MACE-MPA-0 (machine-learned potential) run on Pd3InCu2 in No. 164 finished: lowest optical phonon at the zone centre (negative if imaginary) = 56.73 cm⁻¹
r2SCAN+D3(BJ)-ATM run on PdCu2 in No. 12 finished: density of states within about 0.2 eV of the Fermi level = 0.309 states/eV per atom
rVV10 run on Te2O2I7Br in No. 1, in the W2O2I7Br lattice finished: lowest optical phonon at the zone centre (negative if imaginary) = 20.26 cm⁻¹
MACE-MPA-0 (machine-learned potential) run on ordered Si1.5Ge0.5C3 in No. 8 (remark: doubtful: it relaxed to a cell whose proportions differ from the given one's by over 8%) finished: bulk modulus = 173 GPa
WC run on epsilon-Fe2N-type divanadium carbide finished: density of states within about 0.2 eV of the Fermi level = 0.542 states/eV per atom
hybrid DFT (HSE06) run on cobalt monoboride in No. 62, +1.5% (010) biaxial strain finished: energy relative to the unstrained cell = 5.770 meV/atom, mean in-plane stress, positive in tension = 8.093 GPa
GFN1-xTB (tight binding) run on Sn6O in No. 162 finished: lowest optical phonon at the zone centre (negative if imaginary) = -76.29 cm⁻¹
r2SCAN-L run on ordered Mg0.75Cd0.25O in No. 187 finished: hole mass (harmonic mean over directions) = 1.108 m_e